DFT results

GGA-PBEsol run on Tl2PdBr5Cl [No. 107] (remark: doubtful: the cell and its end members may not have kept one structure) finished: energy of mixing from PdTl2Cl6 and PdTl2Br6 in the Fm-3m structure = 1.203 meV/atom